{"compound": "NH4B3H8", "space_group": "Cmcm", "method": "r2SCAN with spin–orbit coupling", "r2SCAN gap with the coupling [eV]": 5.94}
{"compound": "KBiMgS3", "space_group": "P2_1/m", "method": "r2SCAN with spin–orbit coupling", "r2SCAN gap with the coupling [eV]": 1.76}
{"compound": "tetragonal LaOF", "method": "r2SCAN with spin–orbit coupling", "r2SCAN gap with the coupling [eV]": 5.05}
{"compound": "Rb2SnBr2F4", "space_group": "I4/mmm", "method": "r2SCAN with spin–orbit coupling", "r2SCAN gap with the coupling [eV]": 4.00}
{"compound": "CaBe2(PO4)2", "space_group": "P2_1/c", "method": "r2SCAN with spin–orbit coupling", "r2SCAN gap with the coupling [eV]": 6.68}
{"compound": "MgZn2CrN4", "space_group": "Pmn2_1", "method": "r2SCAN with spin–orbit coupling", "r2SCAN gap with the coupling [eV]": 1.40}
{"compound": "LiAg2AsBr6", "space_group": "R3", "method": "r2SCAN with spin–orbit coupling", "r2SCAN gap with the coupling [eV]": 2.20}
{"compound": "LiH2I", "space_group": "Cmcm", "method": "r2SCAN with spin–orbit coupling", "r2SCAN gap with the coupling [eV]": 5.46}
{"compound": "BaAl2Se4", "space_group": "P4/nbm", "method": "r2SCAN with spin–orbit coupling", "r2SCAN gap with the coupling [eV]": 3.37}
{"compound": "K2AcSbTe4", "space_group": "P2/m", "method": "r2SCAN with spin–orbit coupling", "r2SCAN gap with the coupling [eV]": 1.24}
{"compound": "Na3CuBr4", "space_group": "I-42m", "method": "r2SCAN with spin–orbit coupling", "r2SCAN gap with the coupling [eV]": 2.22}
{"compound": "ScOBr", "space_group": "Pmmn", "method": "r2SCAN with spin–orbit coupling", "r2SCAN gap with the coupling [eV]": 3.74}
{"compound": "Ca2Ga2GeO7", "space_group": "P2_1", "method": "r2SCAN with spin–orbit coupling", "r2SCAN gap with the coupling [eV]": 3.90}
{"compound": "SrGeN2", "space_group": "C2/c", "method": "r2SCAN with spin–orbit coupling", "r2SCAN gap with the coupling [eV]": 2.86}
{"compound": "LiTlThS3", "space_group": "Cmcm", "method": "r2SCAN with spin–orbit coupling", "r2SCAN gap with the coupling [eV]": 2.67}
{"compound": "SrAg2SiSe2S2", "space_group": "C2", "method": "r2SCAN with spin–orbit coupling", "r2SCAN gap with the coupling [eV]": 0.86}
{"compound": "C7H12ClNO6", "space_group": "P-1", "method": "r2SCAN with spin–orbit coupling", "r2SCAN gap with the coupling [eV]": 3.25}
{"compound": "CdBeSe2", "space_group": "Cm", "method": "r2SCAN with spin–orbit coupling", "r2SCAN gap with the coupling [eV]": 1.97}
{"compound": "B2S3", "space_group": "P2_1/c", "experimental value": "B2S3 (phase not stated): band gap = 3.7 eV", "method": "r2SCAN with spin–orbit coupling", "r2SCAN gap with the coupling [eV]": 2.29}
{"compound": "In2ClF", "space_group": "P21/m", "method": "r2SCAN with spin–orbit coupling", "r2SCAN gap with the coupling [eV]": 0.21}
{"compound": "C9H14O6", "space_group": "P2_1", "method": "r2SCAN with spin–orbit coupling", "r2SCAN gap with the coupling [eV]": 4.69}
{"compound": "Sr6N2Te3", "space_group": "I4/mmm", "method": "r2SCAN with spin–orbit coupling", "r2SCAN gap with the coupling [eV]": 1.07}
{"compound": "Ba2InAlTe5", "space_group": "Cmc2_1", "method": "r2SCAN with spin–orbit coupling", "r2SCAN gap with the coupling [eV]": 0.82}
{"compound": "C9H16O", "space_group": "P3_1", "method": "r2SCAN with spin–orbit coupling", "r2SCAN gap with the coupling [eV]": 6.10}